crystal & symmetry & system & method & result & observed \\
\hline
Pd$_6$GeSi$_2$ & P-6 & +1.5% biaxial strain parallel to (0001) & PBE & strain normal to the (0001) plane -2.552 % & - \\
Co$_3$Au & Pm-3m & - & AM05 & density of states within about 0.2 eV of the Fermi level 1.138 states/eV per atom; mean Fermi velocity 3.255 10⁵ m/s; spin polarisation near the Fermi level -76.44 %; shear modulus (Hill average) 94.11 GPa; Young's modulus (Hill average) 243.9 GPa; elastic constant C11 271.3 GPa & - \\
SiO$_2$ & Fddd & - & HSE06@PBE & theoretical band gap 7.53 eV & SiO2 (quartz, P3121): band gap 9.0 eV (approximate) \\
LaScAl$_2$O$_6$ & I-42m & - & r²SCAN & volume 10.2 Å³ per atom & - \\